crystal; space group; system; functional; remark; result
In-Ga-O in the amorphous phase (In:Ga at. ratio 1:5); -; "O atom (bonded to 3 Ga; 3.97 Å from the defect) at an O vacancy (charge +2; the missing O was bonded to 3 Ga; nearest metals Ga at 2.0 Å, Ga at 2.2 Å, Ga at 2.3 Å, Ga at 3.2 Å and Ga at 3.9 Å)"; r2SCAN meta-GGA; "such values missed their lab check; a learned potential made the glass"; "¹⁷O quadrupolar coupling constant C_Q 4.97 MHz; asymmetry parameter η of the electric field gradient tensor 0.24"
Al(CH3)2I adsorbed on the Mo (321) facet; -; -; RPBE//rev-vdW-DF2; "the same calculation in rev-vdW-DF2 missed its lab check on binding energies; some starts fell apart, so it may be short-lived"; "adsorption Gibbs free energy ΔG_ads(T, p) at T = 200 °C and p = 10 Pa, harmonic approximation -0.29 eV; adsorption Gibbs free energy ΔG_ads(T, p) at T = 300 °C and p = 10 Pa, harmonic approximation 0.01 eV; adsorption Gibbs free energy ΔG_ads(T, p) at T = 400 °C and p = 10 Pa, harmonic approximation 0.31 eV"
cubic Y2O3; Ia-3; oxygen divacancy, charge +1, spin 1/2, about C2 symmetry, nucleus: O with 4 Y at 2.23 to 2.34 Å, 4.68 Å from the atom with the most spin, mean of 2 alike; PBEsol on HSE06 geometries; -; "¹⁷O Fermi contact term 2.78 MHz; uniaxial hyperfine constant b of the oxygen-17 nucleus (A∥ = a + 2b) 0.37 MHz; e²qQ/h for ¹⁷O -0.71 MHz; spin-up minus spin-down electron count in the atom's Voronoi cell -0.009 electrons"
SiHCl2* decomposition to SiHCl* + Cl* on the Si termination of C49-TiSi2(021) in the a < c < b cell setting; -; -; r2SCAN+rVV10//rev-vdW-DF2; the same calculation in rev-vdW-DF2 missed its lab check; energy barrier for the surface reaction from the adsorbed initial state 0.66 eV
Ni2Si; Pnma; C hopping between interstitial positions; r2SCAN meta-GGA; not checked against measurements; "Em (3D diffusion, without ZPE) 1.46 eV; Em (3D diffusion, with ZPE) 1.43 eV"
c-[C(CHC)CCHCHCH]* + O* → c-[C(CHC)CCCHCH]* + OH* on Rh(211); -; -; r2SCAN+rVV10//rev-vdW-DF2; "the same calculation in rev-vdW-DF2 missed its lab check; the slab's lower magnetic state isn't used"; energy barrier measured from the isolated adsorbed reactants 1.52 eV
gas-phase reaction Ga(vinyl)Cl2 → GaCl2 + vinyl; -; -; a collision-limit estimate on ωB97M-V//PBE0-D3(BJ); not checked against measurements; "log10 of the upper limit to the high-pressure-limit rate constant (s⁻¹) at 200 °C -19.1; log10 of the upper limit to the high-pressure-limit rate constant (s⁻¹) at 300 °C -12.5; log10 of the upper limit to the high-pressure-limit rate constant (s⁻¹) at 400 °C -7.8"
β-Ga2O3(-201) slab in vacuum (6 cation layers, bulk space group C2/m); -; Miller indices referred to a 12.2 × 3.0 × 5.8 Å cell, 2×1 surface cell, 2 HCl adsorbed per 45 Å² cell on each surface; r2SCAN+rVV10; not checked against measurements; "separation of cation layers 1 and 2 (layer 1 outermost, mean of the two faces) 1.889 angstrom; separation of cation layers 2 and 3 (layer 1 outermost, mean of the two faces) 2.845 angstrom; separation of cation layers 3 and 4 (layer 1 outermost, mean of the two faces) 1.843 angstrom"
SiMe2Cl2 adsorbed on amorphous SiO2 with 4.1 OH per nm²; -; coverage 0.69 per nm², intact; r2SCAN+rVV10; "this method missed its lab check; one small patch, and a learned potential made the glass; the surface is metastable, as it has a lower form"; energy of adsorption, negative when adsorption is favorable -0.78 eV
layered hexagonal (held flat) GaN with Hf on 18.8% of the cation sites and compensating vacancies on 6.25% of the cation sites; -; stress-free, one quasi-random Ga36Hf9N48 cell; DFT-LDA; not checked against measurements; "cell length a 3.363 angstrom; lattice parameter c 4.599 angstrom"
clean W(110) surface; -; "reaction [S]* + HfCl4 → Cl* + [S]HfCl3* at a full inhibitor layer of butanethiol (bound by BuSH → C4H9* + S* + ½ H2; 2.7 per nm²), 1.48 nm² supercell"; r2SCAN+rVV10; an unconfirmed saddle; "length of the reacting Hf–S bond in the transition-state structure 2.59 angstrom; length of the reacting Hf–Cl bond in the transition-state structure 3.40 angstrom; length of the reacting Cl–W bond in the transition-state structure 2.48 angstrom"
clean Ru(0001) surface; -; "reaction Hf(NMe2)4 → C8H23HfN4* + H* (by C-H scission; Hf(NMe2)4 = tetrakis(dimethylamido)hafnium) at a full inhibitor layer of ethanol (bound by EtOH → C2H5O* + ½ H2; 5.7 per nm²), less one molecule per cell,, A = 1.57 nm², P = 10 Pa"; transition-state theory on r2SCAN+rVV10; "not checked against measurements; an unconfirmed saddle; the inhibitors move aside, over an unknown barrier; with estimated vibrations"; "Arrhenius activation energy for reaction from the adsorbed state (250 °C) 0.33 eV; log₁₀ of the Arrhenius prefactor for the surface reaction starting from the adsorbed state, in s⁻¹, at 250 °C 8.6; log10 of the first-order rate constant for reaction of the adsorbed species, in s⁻¹, at 250 °C 5.5; log10 of the backward rate constant (s⁻¹) at 250 °C 6.3; log10 γ (γ = reaction probability per collision) at 250 °C -9.2"
amorphous Si4O5N2; -; one H2 molecule, at one cell's lowest site, centred 2.76 Å from the nearest atom of the undisturbed glass, closest contact H to O 2.45 Å, at rest; r2SCAN+rVV10; a learned potential made the glass; "highest harmonic frequency of the guest (host atoms fixed) 4350 cm^-1; 2nd highest guest harmonic frequency in the frozen-host approximation 400 cm^-1; ω_harm of the guest (3rd highest mode, fixed host) 350 cm^-1; guest harm. vib. freq. (4th highest, glass fixed) 300 cm^-1; guest harm. vib. freq. (5th highest, glass fixed) 280 cm^-1"
gaseous Al(OAc)2; -; name: bis(acetato)aluminium; ωB97M-V//ωB97X-D3(BJ); not checked against measurements; "IP_vert 6.87 eV; IE_ad 5.27 eV; vertical electron affinity 0.36 eV; adiabatic electron affinity including structural rearrangement of the anion 1.32 eV; VDE of the anion after isomerisation 3.02 eV"
Cd–Xe pair (neutral atoms, isolated); -; energy: CM frame, scattering: classical, potential: repulsive part, state: lowest found; scalar-relativistic LDA; not checked against measurements; "momentum-transport cross section for collisions at 100 eV 5.62 Å²; momentum-transport cross section for collisions at 300 eV 3.63 Å²; momentum-transport cross section for collisions at 1000 eV 2.07 Å²; momentum-transport cross section for collisions at 3000 eV 1.11 Å²"
a free-standing (101) film of 2 cation layers cut from tetragonal (P42/nmc) HfO2; -; indexed on a 3.6 × 3.6 × 5.2 Å cell, bare; r2SCAN+rVV10; "not checked against measurements; the k-mesh can miss a band edge"; "ionization energy averaged over both surfaces 7.17 eV; electron affinity averaged over both surfaces 2.20 eV; computed electronic band gap (counting any surface states) 4.97 eV"